compound & case & method & remark & solute segregation energy, referenced to a substitutional site in bulk Ir (negative values favour segregation) [eV] \\
\hline
Si at the Σ7 symmetric tilt GB with (321) boundary plane and [$\bar{1}$11] rotation axis in fcc Ir & substituting on the most open Ir site, one solute atom per 0.83 nm² & DFT-r2SCAN & this method missed its lab check & -0.77 \\